When Ga at the Au position (Ga_Au) (8-fold site) in Sr3Au9Ag2 in C2/m, no. 12 (1 in 18) is calculated with r2SCAN+rVV10, the density of states within about 0.4 eV of the Fermi level is 0.301 states/eV per atom.
When Si substituting for Ge in VCo6Ge in P4/mmm (1 in 4) is calculated with BEEF-vdW (remark: doubtful), the density of states within about 0.4 eV of the Fermi level is 1.292 states/eV per atom, the spin polarisation near the Fermi level is -47.10 %, the net spin moment of the cell is 20.42 μB and the largest spin moment on one atom is 1.373 μB.
When LaSc2Zn in P4/mmm, no. 123 is calculated with GGA-PBEsol, the density of states within about 0.4 eV of the Fermi level is 1.200 states/eV per atom.
When Sr at the Ca position (Sr_Ca) (8-fold site) in Ca4MgAg5 in P4/mmm, no. 123 (1 in 16) is calculated with r2SCAN+SOC, the density of states within about 0.4 eV of the Fermi level is 0.537 states/eV per atom.
When neutral interstitial Ti (Ti_i) in Ti2Se3 in P2_1/m, no. 11 (30-atom cell) is calculated with r²SCAN, the density of states within about 0.4 eV of the Fermi level is 0.722 states/eV per atom.
We ran HSE03 on a neutral missing Au atom (v_Au) in BaMgAu2Ga in I-4m2, no. 119 (25-atom cell) and found that its density of states within about 0.4 eV of the Fermi level is 0.478 states/eV per atom.
When Ca6Mg3Cu10Au2Ga9 in C2, no. 5 (middle pair) is calculated with GGA-PBEsol, the density of states within about 0.4 eV of the Fermi level is 0.464 states/eV per atom and the interaction energy of the pair (negative for attraction) is 0.025 eV.
We ran GGA-PBEsol on a neutral missing Sc atom (v_Sc) (site 1 of 3) in Sc5SbBi4 in Immm, no. 71 (30-atom cell) and found that its density of states within about 0.4 eV of the Fermi level is 0.355 states/eV per atom.
When Mn2ReCdGe2 in Cccm, no. 66 is calculated with r2SCAN+rVV10, the density of states within about 0.4 eV of the Fermi level is 0.452 states/eV per atom, the spin polarisation near the Fermi level is -40.07 %, the largest spin moment on one atom is 3.555 μB and the energy of mixing from Mn3CdGe2 and Re3CdGe2 in the P6/mmm structure is -33.52 meV/atom.
We ran GGA-PBEsol on Rh substituting for Ir in UIr3B2 in P6/mmm (1 in 18) and found that its density of states within about 0.4 eV of the Fermi level is 1.101 states/eV per atom, its spin polarisation near the Fermi level is 64.32 %, its net spin moment of the cell is 12.06 μB and its largest spin moment on one atom is 1.869 μB.
We ran HSE03 on Pt at the Ag position (Pt_Ag) in AgCu4Bi in F-43m, no. 216 (1 in 4) (remark: doubtful) and found that its density of states within about 0.4 eV of the Fermi level is 0.227 states/eV per atom.
When TiNbZnSn in Pmmm, no. 47 is calculated with vdW-DF2, the density of states within about 0.4 eV of the Fermi level is 0.547 states/eV per atom.
We ran GGA-PBEsol on a neutral Sn vacancy (next to 1 Ge and 3 Sn) in Sn3Ge3Si2 in R3m (32-atom cell) and found that its density of states within about 0.4 eV of the Fermi level is 0.243 states/eV per atom.
When Sb at the W position (Sb_W) (10-fold site) in NbWS3Te in Pmm2, no. 25 (1 in 4) is calculated with r2SCAN+rVV10, the density of states within about 0.4 eV of the Fermi level is 0.366 states/eV per atom.
When Lu3TlC in Pm-3m, no. 221 is calculated with r2SCAN+SOC, the density of states within about 0.4 eV of the Fermi level is 0.157 states/eV per atom.
When Zr6BiSb in Pm-3, no. 200 is calculated with rVV10, the density of states within about 0.4 eV of the Fermi level is 1.341 states/eV per atom.